1. cubic Ni (Fm-3m, #225), unsupported nanowire of diameter 0.48 nm with its axis along [100], made, 6 atoms in one repeat length: DFT-PBEsol highest atom-resolved magnetic moment 0.80 μ_B, minimum local magnetic moment (negative if antiparallel to the largest) 0.78 μ_B, net total of the atom-resolved magnetic moments (6-atom cell) 4.76 μ_B
2. tetragonal intermetallic Al3Hf (I4/mmm, #139), unsupported nanowire of diameter 0.47 nm with its axis along [100], made, tI8 D0₂₂ lattice, 4 atoms per period along the axis, as Al3Hf: PBEsol on rescaled r2SCAN geometries (remark: functionals differ widely on its moments) highest atom-resolved magnetic moment 0.12 μ_B, minimum local magnetic moment (negative if antiparallel to the largest) 0.01 μ_B, net total of the atom-resolved magnetic moments (4-atom cell) 0.19 μ_B
3. TaN (Fm-3m), free-standing 1.02 nm diameter [110] nanowire, 24 atoms per repeat, as Ta12N12: RPBE on rescaled r2SCAN geometries highest atom-resolved magnetic moment 0.40 μ_B, minimum local magnetic moment (negative if antiparallel to the largest) -0.04 μ_B, net total of the atom-resolved magnetic moments (24-atom cell) 0.74 μ_B